clean Co(0001), ordered monolayer of the alcohol C10H5F17O (R-OH → RO* + ½ H2, R = 1H,1H,2H,2H-perfluorodecyl), surface density 2.72 molecules per nm², 1 in each cell; BEEF-vdW on rev-vdW-DF2 geometries (remark: not checked against measurements); average reaction energy per adsorbate (uncoated surface and gas as reference, negative = favourable) -1.20 eV; bare-surface work function Φ$_0$ 5.14 eV
alpha-Al2O3 [R-3c], Ca on Al's site next to Ge on Al's site, charge +2, spin 1, about C1 symmetry, nucleus: O with 3 Al at 1.86 to 1.93 Å and 1 Ca at 2.14 Å, 2.14 Å from the atom with the most spin; DD-PBE0 on HSE06 geometries; a$_{iso}$(¹⁷O) -35.5 MHz; anisotropic ¹⁷O hyperfine coupling constant b (A∥ = a + 2b) -33.0 MHz; C$_Q$(¹⁷O) -6.08 MHz; integrated spin magnetization in the atom's Voronoi volume 0.391 electrons
HBr adsorbed on a silicon-terminated NbSi$_2$(10-12) slab precovered with 6.5 bromine atoms per nm², supercell area of 1.53 nm²; rev-vdW-DF2 (remark: the surface itself rearranges); total net Bader charge summed over the adsorbate atoms -0.03 e; work function change upon adsorption, ΔΦ 0.16 eV; harmonic ν$_{max}$ of the adsorbate 2276 cm⁻¹
amorphous indium gallium zinc oxide with an atomic ratio of In:Ga:Zn = 1:1:4, O atom (bonded to 2 Ga and 2 Zn; to 2 Ga and 1 Zn without the defect; 3.39 Å from the defect) at an O vacancy holding one H (charge -1; as H on metal; the missing O was bonded to 2 Ga and 2 Zn; nearest metals Zn at 1.3 Å, Ga at 1.9 Å, Ga at 2.4 Å, Zn at 2.5 Å and Zn at 2.9 Å); LAK on r²SCAN geometries (remark: such values missed their lab check; a learned potential made the glass; metals trap two of the electrons, and in HSE06 such forms are almost never as stable as charge +1; the sign means little, as η is near 1); C_Q(¹⁷O) 3.36 MHz